Calculated properties

formula & space group & system & method & remark & result \\
\hline
rutile GeO$_{2}$ & P4$_{2}$/mnm, No. 136 & pair made of substitutional Al on the Ge site and substitutional Si on the Ge site, charge 0, spin 1/2, about Cs symmetry, nucleus: O with 1 Si at 1.94 Å, 1 Al at 2.01 Å and 1 Ge at 2.02 Å, with the most spin & HSE06 hybrid DFT & - & p-orbital spin population in the atom's PAW sphere 0.654 electrons \\
ZnO(0001) (wurtzite, hydroxylated, 5.6 bridging OH/nm²) & - & Cl atom (in ClF2; bonded to 2 F, and to O of the surface) of reacted ClF3 (split into ClF2 (on O and Zn) and F (on Zn)), areal coverage of 0.92 per square nanometer & PBEsol ΔSCF on r2SCAN+rVV10 geometries & its lab check passed, but had no case like this; the slab has an unscreened polarization field; the slab's own field lowers the top's lines by roughly 0.2 eV against the substrate's; other products may be lower; less sure, as electrons probably drifted into a level that the hole pulls down & E$_{B}$(Cl 2p3/2) (adsorbate-free surface E$_{vac}$ = 0, calibrated to one experimental line) 206.31 eV \\
Al(MeCp)(CH3)2 adsorbed on Al-terminated D023-ZrAl3(110) & - & - & optB88-vdW//rev-vdW-DF2 & the same calculation in rev-vdW-DF2 missed its lab check on binding energies; some starts fell apart, so it may be short-lived & ΔG$_{ads}$ (harmonic approximation, 200 °C, 10 Pa) -0.03 eV; ΔG$_{ads}$ (harmonic approximation, 300 °C, 10 Pa) 0.28 eV; ΔG$_{ads}$ (harmonic approximation, 400 °C, 10 Pa) 0.59 eV \\
O vacancy near the interface of amorphous Al$_{2}$O$_{3}$ on monolayer MoS$_{2}$ & - & distance from interface 1 into the amorphous Al$_{2}$O$_{3}$: 1.5 Å & HISS & one site in one model; shallow levels aren't counted; includes a wider rearrangement of the stack; a lower structure may be missing & lowest-energy charge state throughout the monolayer MoS$_{2}$ gap 2 e \\